Computed values

| crystal | system | method | remark | E(TS) − E(free molecule) − E(empty glass) [eV] | ΔE‡ relative to the molecule's lowest minimum beside the bond [eV] |
|---|---|---|---|---|---|
| hydrogenated amorphous silicon carbide (a-SiC:H, 42 at.% H, Si40C44H60 cell) | reaction Si-C + H2S → Si-SH + H-C of one molecule with one Si-C bond, reaction at Si having 1 Si–H and 3 Si–C bonds, cleaving a representative 1.86 Å bond to C that is 4-fold coordinated by Si at 95°, 104° and 109° to the cleaved bond | r2SCAN on r2SCAN+rVV10 geometries | barely checked against measurements; the glass is a bond-switching model; probably about 0.2 eV too low, to judge by coupled cluster on molecules | 3.62 | 2.79 |